First-principles data

## cubic Y₂O₃, missing oxygen atom next to a missing oxygen atom, charge +1, spin 1/2, about C2 symmetry, nucleus: Y with 5 O at 2.22 to 2.32 Å, 4.19 Å from the atom with the most spin, mean of 2 alike
r²SCAN on HSE06 geometries results
remark: hardly checked against measurements for such a metal; the orbital term is left out, and may be large; the isotropic part lacks core polarization
isotropic ⁸⁹Y hyperfine coupling a: -40.5 MHz
axial ⁸⁹Y hyperfine coupling b (A∥ = a + 2b): -2.46 MHz